{"compound": "Sr2CaGa2Ge2", "space_group": "Immm", "system": "neutral Ca vacancy, 35-atom cell", "method": "r²SCAN", "density of states within about 0.4 eV of the Fermi level [states/eV per atom]": 0.243}
{"compound": "TlAu3O6", "space_group": "C2/m", "system": "sheet, 2 layers", "method": "HISS", "electron affinity [eV]": 4.42}
{"compound": "cadmium tin antimonide (CdSnSb2)", "space_group": "I-42d", "method": "HSE06", "calculated band gap [eV]": 0.17}
{"compound": "InGa4As4Sb", "space_group": "Cm", "system": "(010) surface, 6.2 Å film", "method": "HISS", "ionization energy [eV]": 5.50}
{"compound": "Y2Ti2Ga2B", "space_group": "C2/m", "method": "LDA", "remark": "doubtful: it includes the strain energy of another functional's geometry", "energy of formation [eV/atom]": -0.32}
{"compound": "PtSTe", "space_group": "Cm", "method": "rVV10", "energy of formation [eV/atom]": -0.34}
{"compound": "Pb2Cd2P3Sb", "space_group": "C2", "method": "PET-MAD-S 1.6 (machine-learned potential)", "elastic Debye temperature [K]": 191.9}
{"compound": "lead oxide (Pb3O4)", "space_group": "Pbam", "system": "sodium-for-lead substitution (Na_Pb) (site 1 of 2), 1-in-12 replacement", "method": "LDA", "remark": "doubtful: it includes the strain energy of another functional's geometry", "substitution energy [eV]": 2.36}
{"compound": "ordered HgSe0.5Te0.5(1 0 0) surface", "space_group": "P-4m2", "system": "6.7 Å thick film", "method": "r²SCAN", "surface energy [J/m2]": 0.19}
{"compound": "Hf2WSi3C6", "space_group": "P3m1", "system": "neutral C-on-Si antisite (site 1 of 3), 36-atom cell", "method": "PBEsol", "density of states within about 0.4 eV of the Fermi level [states/eV per atom]": 0.210}
{"compound": "2H-CuYO2", "system": "iridium-for-copper substitution (Ir_Cu), 12.5% Ir-doped", "expt.": "undoped CuYO2 (phase not stated): optical gap 3.5 eV", "method": "r²SCAN", "calculated widest gap near the Fermi level [eV]": 1.109, "calculated gap between filled and empty levels [eV]": 1.109}
{"compound": "GaInNAs(11-20) surface", "space_group": "R3m", "system": "5.6 Å thick film", "method": "HSE06", "remark": "doubtful: it includes the strain energy of another functional's geometry", "surface energy [J/m2]": 0.42}
{"compound": "iron nickel selenide (FeNiSe4)", "space_group": "C2/m", "system": "sheet, layer number N = 1", "method": "rMS-RPBEl", "remark": "doubtful: it includes the strain energy of another functional's geometry", "energy of formation [eV/atom]": -0.21}
{"compound": "Ba-Sr-Mg-In compound BaSr2Mg2In2", "space_group": "R-3m", "method": "HSE06", "calculated band gap [eV]": 0.00}
{"compound": "ordered TaW1.5Mo1.5", "space_group": "Pmm2", "system": "niobium-for-molybdenum substitution (Nb_Mo) (next to 4 Mo, 2 Ta and 2 W), 1-in-12 replacement", "method": "PBEsol", "substitution energy [eV]": -0.09}
{"compound": "TiGeO4", "space_group": "Cmmm", "system": "neutral hydrogen interstitial defect (H_i), 24-atom simulation cell, with respect to the elemental phases", "method": "r²SCAN", "defect formation energy [eV]": 0.42}
{"compound": "ordered Sc0.625In0.375N", "space_group": "P4mm", "method": "SCAN+rVV10", "remark": "doubtful: it includes the strain energy of another functional's geometry", "energy of formation [eV/atom]": -1.39}
{"compound": "strontium oxide (SrO)", "system": "(10-11) film, thickness ~15 Å, S replacing the outermost O atoms", "method": "HSE06", "electron affinity [eV]": 4.98}
{"compound": "titanium zinc nitride (Ti3Zn3N)", "space_group": "Fd-3m", "method": "SevenNet-l3i5 (machine-learned potential)", "energy of formation [eV/atom]": -0.76}
{"compound": "Ni-Cu-Al compound Ni3CuAl6", "space_group": "P3m1", "system": "zinc-for-copper substitution (Zn_Cu), 1-in-4 replacement", "method": "HSE06", "substitution energy [eV]": 0.65}
{"compound": "calcium aluminum nitride (Ca4Al2N)", "space_group": "I4_1/amd", "system": "(1 1 0)-oriented surface, 8.5 Å thick film", "method": "r²SCAN", "surface energy [J/m2]": 0.97}
{"compound": "Ni-Ag-In compound NiAgIn2", "space_group": "Imm2", "method": "PBEsol", "bulk modulus [GPa]": 89}
{"compound": "CdZn4Se4Te", "space_group": "Imm2", "system": "(010) surface, 4.1 Å film", "method": "HSE06", "calculated band gap [eV]": 2.38}
{"compound": "KGaSe2", "space_group": "C2/c", "system": "(001) surface, 16.1 Å film", "method": "HSE06", "calculated smallest direct gap [eV]": 3.436}
{"compound": "HfMn4P2", "space_group": "P42/mnm", "system": "(001) surface, 9.0 Å film", "method": "r²SCAN", "density of states within about 0.2 eV of the Fermi level [states/eV per atom]": 0.736}
{"compound": "Mg-Y-Zn compound MgY3Zn4", "space_group": "R-3m", "method": "r2SCAN+SOC", "density of states within about 0.4 eV of the Fermi level [states/eV per atom]": 0.566}
{"compound": "Sc-Pd-Ga compound ScPd6Ga2", "space_group": "C2/m", "system": "(1 0 0)-oriented surface, 7.6 Å thick film", "method": "HSE06", "work function [eV]": 4.69}
{"compound": "sodium strontium tin iodide (Na2SrSnI6)", "space_group": "R3", "system": "neutral sodium-site vacancy (V_Na) (site 1 of 2), calculated in a cell of 40 atoms", "method": "r²SCAN", "mean outward shift of the defect site's first shell of neighbours [Å]": 0.025, "largest shift of a host atom [Å]": 0.193}
{"compound": "barium vanadium oxide (BaV2O6)", "space_group": "P2_1/c", "system": "(0 1 0)-oriented surface, 7.9 Å thick film", "method": "HSE06", "calculated band gap [eV]": 3.99}
{"compound": "CsSnFBr2", "space_group": "P21/m", "method": "r²SCAN", "volume [Å³/atom]": 31.9}
{"compound": "GeO", "space_group": "Imm2", "system": "sheet, layer number N = 1", "method": "r2SCAN+rVV10", "ionization energy [eV]": 6.15}
{"compound": "Y2Ni4Ge3Si", "space_group": "P-4m2", "system": "neutral Ge-on-Ni antisite (site 1 of 3), 30-atom cell", "method": "r²SCAN", "mean outward shift of the defect site's first shell of neighbours [Å]": 0.151, "largest shift of a host atom [Å]": 0.151}